Simulation summary

When an ordered monolayer of the thiol C12H10S (R-SH → RS* + H*, R = biphenyl-4-yl, H* on a surface anion) on bare GaN(10-10) (3.04 molecules per nm², 1 per cell) is calculated with BEEF-vdW on rev-vdW-DF2 geometries (remark: this kind of calculation missed its lab check; such changes were mostly too negative), the ΔΦ (vacuum level shift, no band bending) is -0.61 eV.

When an ordered monolayer of the phosphonic acid C7H9O3P (R-PO(OH)2 → RPO3H* + ½ H2, R = benzyl) on pristine TiN(100) (3.2 molecules per square nanometre, with 2 in the computational cell) is calculated with BEEF-vdW on rev-vdW-DF2 geometries (remark: this kind of calculation missed its lab check; such changes were mostly too negative), the ΔΦ is 0.57 eV.

We ran optB88-vdW on rev-vdW-DF2 geometries on an ordered monolayer of the alcohol C18H38O (R-OH → RO* + ½ H2, R = octadecyl) on bare Co(0001) (5.44 molecules per nm², 2 per cell) (remark: this kind of calculation missed its lab check; such changes were mostly too negative; noisy by about 0.05 eV) and found that its ΔΦ is -1.99 eV.

When an ordered monolayer of the silanetriol C4H12O3Si (O-H* + R-Si(OH)3 → O-Si(OH)2R* + H2O, R = butyl) on hydroxylated rutile SnO2(110), with 4.7 terminal OH and 4.7 bridging OH per nm² (3.11 molecules per nm², 2 per cell) is calculated with BEEF-vdW on rev-vdW-DF2 geometries (remark: this kind of calculation missed its lab check; sensitive to the slab's thickness; such changes were mostly too negative; the silanes aren't cross-linked; includes a rearrangement of the surface), the ΔΦ (vacuum level shift, no band bending) is -0.03 eV.

When an ordered monolayer of the amine C12H27N (R-NH2 → RNH2*, R = dodecyl) on bare TiC(100) (4.29 molecules per nm², 2 per cell) is calculated with BEEF-vdW on rev-vdW-DF2 geometries (remark: this kind of calculation missed its lab check; such changes were mostly too negative), the ΔΦ is -2.24 eV.

When an ordered monolayer of the sulfonic acid C18H38O3S (R-SO3H → RSO3* + ½ H2, R = octadecyl) on pristine RuAl(110) (3.19 molecules per square nanometre, with 2 in the computational cell) is calculated with rev-vdW-DF2 (remark: this kind of calculation missed its lab check; r2SCAN+rVV10's magnetism here may be an artefact; such changes were mostly too negative), the ΔΦ is -0.96 eV.

When an ordered monolayer of the sulfonic acid C6H6O3S (R-SO3H → RSO3* + H*, R = phenyl, H* on a surface anion) on adsorbate-free monoclinic ZrO2(001) surface (2.48 molecules per square nanometre, with 2 in the computational cell) is calculated with r²SCAN+rVV10 on rev-vdW-DF2 geometries (remark: this kind of calculation missed its lab check; such changes were mostly too negative; the surface may rebuild to a lower form; includes a rearrangement of the surface), the ΔΦ (vacuum level shift, no band bending) is -0.92 eV.

When an ordered monolayer of the carboxylic acid C13H23F3O2 (R-COOH → RCOO* + ½ H2, R = 12,12,12-trifluorododecyl) on clean Au(111) (4.58 molecules per square nanometre, with 1 in the computational cell) is calculated with BEEF-vdW on rev-vdW-DF2 geometries (remark: this kind of calculation missed its lab check; such changes were mostly too negative; without the herringbone reconstruction), the ΔΦ is 0.90 eV.